Simulation summary

Formula	System	Functional	Remark	Result
Si0.5Ge0.5(100)-(2×1), with one H on each dimer atom	etch step (*Ge)(*GeH)(*Si)SiH + H2O2(g) → (*Ge)(*Si)SiH(OH) + *GeH(OH) (H2O2 breaking the Si-Ge dimer bond), at a site where one Si atom starts bonded to H at 1.49, Si at 2.36, Ge at 2.40, Ge at 2.45 Å, 1.22 nm² cell	HSE06-D3(BJ)//r2SCAN+rVV10	not checked against measurements; one random arrangement of the alloy	pre-reaction adsorption energy, negative for a bound state -0.22 eV; reaction energy ΔE$_r$ from the isolated reactants to the product -4.58 eV
(2×1)-reconstructed Si(001) slab with the remaining surface sites capped by H atoms	reaction Si3H8(g) → Si3H7* + H* (dissociative adsorption) at the two atoms of one dimer (bare Si and bare Si), simulation box cross-sectional area: 2.36 nm2	r2SCAN+rVV10	not checked against measurements	adsorption energy prior to reaction (negative values indicate binding) -0.62 eV; ΔE from reactants at infinite separation to product -2.66 eV
α-cristobalite SiO$_2$(101) with single silanols (one OH per surface Si) at 4.9 per nm²	reaction O-SiMe3* + N2O → O-SiMe2(OMe)* + N2 (oxidant's insertion; following O-H* + SiMe3(NMe2) → O-SiMe3* + HNMe2; the grafted Si is bonded to one O of the surface), slab model with a 1.63 nm² lateral cell	HSE06-D3(BJ)//r2SCAN+rVV10	not checked against measurements	adsorption energy prior to reaction, negative for binding -0.28 eV; ΔE$_{rxn}$ from the separated reactants to the separated products -3.11 eV; reaction energy from separated reactants to separated products, best site found -3.16 eV; reaction energy from separated reactants to adsorbed products, before desorption -3.27 eV; energy cost of desorbing the gaseous product from the surface 0.16 eV
otherwise H-covered 4H-SiC(000$\bar{1}$)	reaction C2H2(g) → C2H2* (addition to dangling bonds; one C atom bonds to the bare site) at a bare C atom, co-adsorbed H on an adjacent C, slab supercell with 0.98 nm² surface area per side	r2SCAN+rVV10	not checked against measurements	adsorption energy prior to reaction, negative for binding -0.22 eV; overall reaction energy, from the separated reactants to the product -1.38 eV
clean silicon (001) surface with a 2×1 reconstruction	reaction SiH2Cl2(g) → SiHCl2* + H* (dissociative adsorption; SiHCl2 goes to the Si atom and H to the Ga atom) at the two atoms of one dimer (bare Si and bare Ga), slab model with a 2.36 nm² lateral cell	r2SCAN+rVV10	not checked against measurements	adsorption energy prior to reaction, negative for binding -0.52 eV; overall reaction energy, from the separated reactants to the product -1.49 eV
non-crystalline HfO$_2$ with 6.7 F atoms per square nanometre	ligand transfer F* + Si(CH3)4 → CH3* + SiF(CH3)3, which hands CH3 to a top Hf atom (originally bonded to 5 F and 1 O), periodic surface cell, 1.19 nm² in area	rev-vdW-DF2//r2SCAN+rVV10	not checked against measurements; one patch of a glass that a learned potential made; the surface is metastable, as it has a lower form	pre-reaction adsorption energy, negative for a bound state -0.52 eV; ΔE$_{rxn}$ (separated reactants → separated products) 0.68 eV; reaction energy from the separated reactants to the adsorbed products, before desorption 0.43 eV; desorption energy of the gaseous reaction product 0.26 eV